Calculated properties

## monoclinic HfO2, vanadium atom occupying a Hf lattice site, charge 0, spin 1/2, about C1 symmetry, nucleus: Hf with 7 O at 2.03 to 2.26 Å, 3.19 Å from the atom with the most spin
HSE06 results
remark: hardly checked against measurements for such a metal; the isotropic part lacks core polarization
¹⁷⁷Hf Fermi contact hyperfine interaction: 8.79 MHz
¹⁷⁷Hf anisotropic hyperfine parameter b (A∥ = a + 2b): 0.40 MHz

## CH3OH adsorbed on the (111) surface of iridium precovered with 1.9 hfac per nm², 1.61 nm² cell, hfac: hexafluoroacetylacetonate
rev-vdW-DF2 results
remark: this method missed its lab check on clean surfaces
binding energy to the surface (negative if bound): -0.92 eV

## diamond(100)-(2×1), with one H on each dimer atom, after adsorbing 1.0 O per nm², removal of one surface atom as CH(g), 1.01 nm² cell
rev-vdW-DF2//r2SCAN+rVV10 results
remark: not checked against measurements; a rebuilt layer, which a real surface needn't reach; an upper bound
ΔE_removal at the most favorable site found, with any ligands drawn from the surface: 8.47 eV

## thermal ALD of Ru on Ru(10-11) from RuCp2, then H2O, doses: 10 Pa for 2 s then 100 Pa for 10 s, with 5 s purges
a mean-field microkinetic model on rev-vdW-DF2 (worse than guessing on published processes) results
remark: this model missed its lab check; the model has no sink for the precursor's carbon, so any that stays limits growth; no sign that the precursor is stable; rests on which adsorbates are assumed to crowd each other; the precursor may go on decomposing, so the real window may end far lower; the film may be impure
highest temperature of the ALD window, scanned from 50 to 400 °C: 400 °C